Calculated properties

With r2SCAN+rVV10, we obtain for AgFeSe2 [I-42d] (on the lattice of AgFeS2) a maximum local spin moment of 3.244 μB.
With HSE06, we obtain for Mn$_{3}$ZnS$_{2}$Te$_{2}$ [Pm] (+1.2% shear strain between [001] and [010]) a maximum local spin moment of 4.525 μB, a strain energy E$_{s}$ of 0.145 meV/atom and a shearing stress of 0.146 GPa.
Calculations on NbMoSeTe$_{3}$ [P3m1] with vdW-DF-C09 (remark: doubtful: a missing or small moment may come from starting with too little spin, or none) yield a maximum local spin moment of 0.000 μB.
With r2SCAN+rVV10, we obtain for Ba$_{2}$OsBiO$_{6}$ [R$\bar{3}$] (at 6 GPa) (remark: not the ground state) a maximum local spin moment of 1.596 μB.
With HSE03, we obtain for Ca$_{2}$FeO$_{2}$F$_{2}$ [I4/mmm] a maximum local spin moment of 3.529 μB.
With SCAN, we obtain for TiMnRhSn [F$\bar{4}$3m] (on the lattice of TiMnRhGe) a maximum local spin moment of 0.000 μB.
Calculations on ilmenite nickel titanate (+1.5% uniaxial strain along [1-100]) with r²SCAN (remark: not the ground state) yield a maximum local spin moment of 1.657 μB, a strain energy E$_{s}$ of 1.701 meV/atom and a uniaxial stress σ (positive in tension) of 3.641 GPa. In experiments on unstrained NiTiO3 (ilmenite, R-3), the ordered moment is 2.25 μB (for Ni).
With HSE06, we obtain for Lu$_{6}$CoO$_{12}$ [R$\bar{3}$] (remark: doubtful: the run may have ended in a false, metastable or unconverged electronic or spin state) a maximum local spin moment of 2.085 μB.